DFT results

crystal	space group	case	functional	remark	⁶⁹Ga quadrupolar coupling constant CQ [MHz]	local spin population from Voronoi analysis [electrons]
wurtzite GaN	P63mc, hexagonal	Ti interstitial (Ti_i), charge +1, spin 3/2, about C3v symmetry, nucleus: Ga with 4 N at 1.94 to 1.95 Å, 5.63 Å from the atom with the most spin, mean of 3 alike	r2SCAN on HSE06 geometries	the ground state is unsure	2.37	0.002